Q: What does DFT-HSE06 give for Ca3BeV12O32 in Cm?
A: The formation energy is -2.60 eV per atom.

Q: What does r2SCANh give for Sn₂SiO₄ in No. 9?
A: The formation energy is -1.96 eV per atom.

Q: What does HSEsol give for Mg₂₆SnSe₂₇ in No. 225?
A: The formation energy is -1.39 eV per atom.

Q: What does r2SCAN+rVV10 give for Ni4Sn3Sb in Pmm2?
A: The formation energy is -0.27 eV per atom.

Task: estimate the DFT-r2SCAN result for PrNbRu₂ in No. 123.
Answer: formation energy -0.18 eV per atom

Task: estimate the DFT-r2SCAN result for Na₄GaVN₄ in No. 14.
Answer: formation energy -0.54 eV per atom

Q: What does r2SCAN+rVV10 give for Hg₄Cd₃₀Te in No. 12?
A: The formation energy is 0.02 eV per atom.

Q: What does r2SCAN+rVV10 give for Sr2Ir2Zn in P-3m1?
A: The formation energy is -0.21 eV per atom.

Task: estimate the DFT-HSE06 result for CdZn(NH2)F3 in Pmn21.
Answer: formation energy -1.49 eV per atom

Task: estimate the DFT-r2SCAN result for V in Pm-3m (no spin).
Answer: formation energy 0.05 eV per atom

Q: What does DFT-HSE06 give for Sb₅O₆Cl₃ in No. 167?
A: The formation energy is -1.06 eV per atom.

Task: estimate the DFT-r2SCAN result for Nd₅RuGe₃ in No. 62 (without spin polarization).
Answer: formation energy -0.77 eV per atom

Task: estimate the DFT-r2SCAN result for half-Heusler TiCoAs.
Answer: formation energy -0.86 eV per atom

Q: What does DFT-HSE06 give for β-NaGaO₂?
A: The formation energy is -1.94 eV per atom.

Task: estimate the r2SCAN+D4 result for BiSbSe2S in C2/m.
Answer: formation energy -0.34 eV per atom

Q: What does DFT-PBEsol give for Ni₂Ge₂P in No. 11?
A: The formation energy is -0.33 eV per atom.